Calculated properties

ScRh3Al2 (space group P-3m1, #164)
functional: r²SCAN
average volume per atom: 14.2 Å³/atom

IrPd3 (space group I4/mmm)
functional: r²SCAN
interband ε_2 at 3 eV: 12
interband ε_2 at 5 eV: 4.2

Cu2AlSeS2 (space group Cc, #9)
functional: HSE
computed VBM–CBM gap: 0.00 eV

CsTlRe2O8 (space group P-3m1, #164)
functional: r2SCAN+rVV10
V_zz at the Cs nucleus: -12.1 ×10²¹ V/m²
EFG asymmetry parameter η at the Cs site: 0.00
magnitude of C_Q(Cs): 1.00 MHz
Cs NQR frequency ν_NQR (highest line): 0.215 MHz
V_zz at the Tl nucleus: -8.28 ×10²¹ V/m²
EFG asymmetry parameter η at the Tl site: 0.00

Hf2AsPS2 (space group Imm2, #44)
functional: r²SCAN
L* (CIELAB colour): 69
a*: -4
yellowness (b*): -3
C* (CIELAB color): 5

Zn2MnS3 (space group Cc)
functional: r²SCAN
elastic modulus c44: 24.4 GPa
elastic modulus c55: 24.5 GPa
elastic modulus c66: 31.6 GPa
elastic modulus c15: 10.8 GPa
elastic modulus c25: -9.8 GPa
elastic modulus c35: 0.3 GPa

Cs4AuI3 (space group Cmmm, #65)
functional: r2SCAN+rVV10 shifted to the HSE06 gap
refractive index in the long-wavelength limit: 1.79
ε_inf: 3.22
589 nm refractive index: 1.86
zero-frequency electronic birefringence Δn(0): 0.001
birefringence Δn at 589 nm: 0.002
Abbe's number: 16

C26H30N4S4 (space group P-1, #2)
functional: HSE
computed VBM–CBM gap: 2.60 eV

MgMn2V4O12 (space group C2)
functional: r2SCAN+U
Néel temperature T_N: 56 K
mean-field transition temperature T_MF: 106 K
paramagnetic Curie–Weiss temperature: 20 K
magnon energy bandwidth: 61 meV
largest spin-wave velocity: 2.5 km s⁻¹
minimum spin-wave velocity: 1.8 km s⁻¹

Ni2TaGa (space group P6_3/mmc, #194)
functional: r²SCAN
interband ε_2 at 0.5 eV: 15
interband ε_2 at 0.75 eV: 18
interband ε_2 at 1 eV: 33
interband ε_2 at 1.25 eV: 23
interband ε_2 at 1.5 eV: 12
interband ε_2 at 2 eV: 16

La2TiCuAs2O2 (space group P-4m2, #115)
functional: r²SCAN
minimum La–O interatomic distance: 2.38 Å
minimum Cu–As interatomic distance: 2.51 Å
minimum Ti–As interatomic distance: 2.51 Å

MnInCr4Se8 (space group F-43m, #216)
functional: r²SCAN
net magnetization: 0.66 T
spin polarization at E_F: 90 %

Cs3MoF8 (space group Cmc21)
functional: r2SCAN+U
net magnetic moment μ: 0.08 μB/atom

Mn7O12 (space group Im-3, #204)
functional: r2SCAN+U
formation energy: -1.89 eV atom⁻¹

HfRhZnAl (space group F-43m, #216)
functional: r²SCAN
L* (CIELAB colour): 71
a*: 6
yellowness (b*): -3
C* (CIELAB color): 7

CrPoBr (space group P3m1, #156)
functional: r2SCAN+rVV10
modulus of the Cr atomic spin moment with SO coupling: 3.34 Bohr magnetons
modulus of the Po atomic spin moment with SO coupling: 0.25 Bohr magnetons
total spin magnetic moment with spin-orbit coupling: 3.15 μB per formula unit